DFT results

Compound; Symmetry; Case; Functional; Result
NiIr2TiSi4; Pm, No. 6; +3.38% shear strain between [100] and [010]; PET-OMat-S (machine-learned potential); "total energy per atom referenced to zero strain 1.137 meV/atom; shearing stress 0.750 GPa"
zinc-blende ZnS; F-43m, No. 216; -0.5% biaxial strain in the (111) plane; GGA-PBEsol; "total energy per atom referenced to zero strain 0.539 meV/atom; mean biaxial stress (tension positive) -0.851 GPa"
24R-carborundum; -; -1.2% uniaxial strain along [1-100]; Tersoff (force field); "total energy per atom referenced to zero strain 2.101 meV/atom; σ (uniaxial, tension positive) -5.422 GPa"
TiMo2; Fmmm; +1.5% biaxial strain in the (010) plane, other dimensions held; MACE-MPA-0 (machine-learned potential); "total energy per atom referenced to zero strain 10.35 meV/atom; mean biaxial stress (tension positive) 6.681 GPa"
silicon(IV) oxide; Pccn, No. 56; +1.6% biaxial strain in the (100) plane, other dimensions held; Tersoff (force field); "total energy per atom referenced to zero strain 5.027 meV/atom; mean biaxial stress (tension positive) 3.338 GPa"
AlInN2; I-42d, No. 122; +3.6% biaxial strain in the (001) plane; MACE-MPA-0+D3(BJ) (machine-learned potential); "total energy per atom referenced to zero strain 15.46 meV/atom; mean biaxial stress (tension positive) 5.188 GPa"
cobalt monoselenide; Cmcm, No. 63; +2% biaxial strain in the (001) plane, other dimensions held; MACE-MPA-0 (machine-learned potential); "total energy per atom referenced to zero strain 10.32 meV/atom; mean biaxial stress (tension positive) 5.158 GPa"
MoWS4; -; two-dimensional structure, +0.5% biaxial strain in its plane; Stillinger-Weber (force field); "total energy per atom referenced to zero strain 0.650 meV/atom; mean normal membrane stress (tension positive) 0.720 N/m"
Al4Sb3P; P-43m, No. 215; +2% uniaxial strain along [111]; MACE-MPA-0 (machine-learned potential); "total energy per atom referenced to zero strain 3.048 meV/atom; σ (uniaxial, tension positive) 1.786 GPa"
Os4Al13; C2/m, No. 12; +2.4% shear strain between [001] and [010]; PET-OMAD-S (machine-learned potential); "total energy per atom referenced to zero strain 2.197 meV/atom; shearing stress 1.944 GPa"
Al8As7Sb; Pm; -2.4% uniaxial strain along [010]; MACE-MPA-0 (machine-learned potential); "total energy per atom referenced to zero strain 4.003 meV/atom; σ (uniaxial, tension positive) -2.189 GPa"
PtHfSi; Pnma, No. 62; +3% uniaxial strain along [001]; PET-OMat-S+D3(BJ) (machine-learned potential); "total energy per atom referenced to zero strain 12.11 meV/atom; σ (uniaxial, tension positive) 7.980 GPa"